{"formula": "CaPtSn", "sg": "Pnma", "xc": "DFT (r2SCAN)", "volume [Å^3/atom]": 22.4}
{"formula": "KNaAl₂Te₄", "sg": "P4/mcc", "xc": "hybrid DFT (HSE06)", "calculated direct band gap [eV]": 2.23}